| Compound | Space group | Case | Theory | Remark | Result |
|---|---|---|---|---|---|
| m-phase HfO2 (P21/c) with a cerium content of 12.5% of all cations | - | zero stress, one Hf28Ce4O64 special quasirandom structure (SQS) | r²SCAN+rVV10 | - | effective coordination number of Ce 6.7; mean bond length of Ce 2.251 Å; effective coordination number of Hf 6.7; mean bond length of Hf 2.132 Å; effective coordination number of O 3.4; mean bond length of O 2.144 Å |
| interstitial O near the a-SiO2/a-InGaZnO4 interface | - | d = 3.0 Å from interface 2 into a-InGaZnO4, first shell: 1 In / 1 O (charge +1), 3 In (charge -2) | r²SCAN | one site in one model; a metastable level in HSE06; the glass itself may hold the carrier; not converged with the cell's size; its depth differs with its charge; the same calculation in HSE06 missed its lab check | transition level above valence band of amorphous InGaZnO4 (-1/-2) 0.64 eV |
| YPd2O4 (yttrium palladium oxide) | I41/a | r2SCAN-optimized geometry | r²SCAN | - | ballistic conductance per area (across the (001) plane) 0.0328 ×10¹⁵ S/m²; ballistic conductance per area (across the (100) plane) 0.301 ×10¹⁵ S/m²; ballistic conductance per area (across the (110) plane) 0.388 ×10¹⁵ S/m²; ballistic conductance per area (across the (101) plane) 0.263 ×10¹⁵ S/m²; ballistic conductance per area (across the (111) plane) 0.359 ×10¹⁵ S/m² |
| Os | P63/mmc | O interstitial, energetically favored site, oxygen surrounded by 4 Os, supplied by H2O decomposition giving off H2 | RPBE on rescaled r²SCAN geometries | the same calculation in r2SCAN missed its lab check on heats of solution | solution energy (without zero-point energy) 5.26 eV; solution energy (with zero-point energy from r2SCAN) 5.10 eV |
| gas-phase reaction SbH2(NEtMe) → SbH3 + MeN=CHMe | - | - | CCSD(T)//PBE0-D3(BJ) | not checked against measurements | activation enthalpy at 298 K (one step) 263.3 kJ/mol |
| In-Ga-Zn oxide (amorphous, 1:1:4 metal atomic ratio) | - | O atom (bonded to 2 Ga and 2 Zn at 1.87 to 2.32 Å), undefected host, quenched structure no. 4 | HSE06 on r²SCAN geometries | such values missed their lab check; a learned potential made the glass; the sign means little, as η is near 1 | quadrupole coupling C_Q of ¹⁷O -3.72 MHz |
| the aqueous equilibrium C7H4NO4⁻ ⇌ C7H3NO4²⁻ + H⁺ | - | ligand, in any protonation state: dipicolinate | LC-ωPBE-D3(BJ)/SMD//B3LYP-D4 with no outer waters and a literature proton hydration energy | the same calculation in ωB97M-V/SMD missed its lab check; the method's mean absolute error on like measurements is 3.8 log units | pKa at 25 °C 11.8 |
| (001) face of silicon (2×1 structure, rest of the surface covered with H) | - | band of the Si-Cl stretch of Cl bonded to Si (mixed with the motion of the slab's own bonds; one mode per cell) at the reacting site before the step Cl* + H* → HCl(g) (with both atoms from the first of two neighbouring top atoms that aren't dimerised (SiH-Cl and GeH-H); each site atom also has an outer H), 2.4 nm² per periodic cell | rev-vdW-DF2 | not checked against measurements | infrared intensity (per cell, field normal to the surface) 22 km/mol |
| the aqueous cleavage of the Si-C bond of Si(OSiH3)3-CH3 (a cluster model of a low-k organosilicate) by water (helped by NH3) | - | 3 further explicit waters, etchant at 1 mol/L, associative path | LC-ωPBE-D3(BJ)/SMD//B3LYP-D4 | this method missed its lab check | Gibbs energy barrier at 25 °C (largest rise from the reactants or any minimum reached first) 175.6 kJ/mol; log10 of the Eyring rate per bond in s⁻¹ (25 °C, 1 mol/L of etchant) -18.0 |
| MoO2(CH3)Br adsorbed on the Mo(321) surface | - | - | r²SCAN+rVV10//rev-vdW-DF2 | the same calculation in rev-vdW-DF2 missed its lab check; some starts fell apart, so it may be short-lived | formation energy (against Mo(s), HBr(g), CH4(g), H2O(g) and H2(g)) -5.17 eV |
| saddle point for the gas-phase HfCl4 + Zn(C2H5)2 → Hf(C2H5)Cl3 + Zn(C2H5)Cl ligand-exchange reaction | - | on the singlet potential energy surface | ωB97X-D3(BJ) | - | magnitude of the imaginary frequency 38 cm-1; Cl-Zn distance (additional bond between the two reactants) 2.73 Å; Cl-Zn Mayer bond order (additional bond between the two reactants) 0.19; total Hirshfeld charge on the first reactant's atoms -0.14 e |
| gaseous ZrCl2I | - | name: dichloroiodozirconium | binary-encounter-Bethe (BEB) theory on Hartree-Fock orbitals with an ωB97M-V threshold | not checked against measurements; Hartree-Fock's electronic state may differ from DFT's | total electron-impact ionization cross section at 50 eV 14.8 Å²; total electron-impact ionization cross section at 70 eV 15.1 Å²; total electron-impact ionization cross section at 100 eV 14.3 Å²; total electron-impact ionization cross section at 200 eV 10.8 Å²; total electron-impact ionization cross section at 500 eV 6.14 Å²; total electron-impact ionization cross section at 1000 eV 3.67 Å² |
| In-Ga-Zn oxide (amorphous, 1:1:2 metal atomic ratio) | - | O atom (bonded to 1 In and 3 Zn; to 4 Zn without the defect; 2.20 Å from the defect) at an O vacancy (charge +2; the missing O was bonded to 2 In and 2 Zn; nearest metals Zn at 2.1 Å, In at 2.1 Å, In at 2.5 Å, Zn at 2.7 Å and Zn at 3.3 Å) | r²SCAN | not checked against measurements; a learned potential made the glass; without the cell's charged background, about 0.2 eV higher per unit of positive charge; with the core hole its sign may differ | initial-state O 1s binding-energy shift (relative to its element's mean in the defect-free film) 0.68 eV; initial-state O 1s binding-energy shift (relative to the same atom without the defect) 0.59 eV |
| gas-phase dissociation Mg(iPr)Cl⁻ → MgCl + iPr⁻ | - | - | ωB97M-V//ωB97X-D3(BJ) | not checked against measurements | dissociation energy at 0 K 3.04 eV |
| Cl at the Mo(001)/TiN(001) coincidence interface | - | most stable solute position, Γ = 1/0.79 atoms/nm², 8:9 interface supercell, twisted by 45°, TiN lattice strained -0.7% and -0.7% | r²SCAN | an idealized interface, with no sites tried inside the TiN | shortest Cl-Ti distance from the solute 2.49 Å; shortest Cl-Mo distance from the solute 2.56 Å; shortest Cl-N distance from the solute 2.93 Å; Bader charge of the Cl solute -0.78 e; Voronoi volume of the Cl solute 17.2 Å³ |
| In-Ga-Zn oxide (amorphous, 2:2:1 metal atomic ratio) | - | O atom (bonded to 1 In and 2 Ga; 2.90 Å from the defect) at interstitial H (charge +1; as a hydroxyl; nearest metals Ga at 2.4 Å, Zn at 2.6 Å, In at 2.7 Å, Ga at 2.8 Å and In at 2.9 Å) | HSE06 on r²SCAN geometries | such values missed their lab check; a learned potential made the glass | quadrupole coupling C_Q of ¹⁷O 5.48 MHz |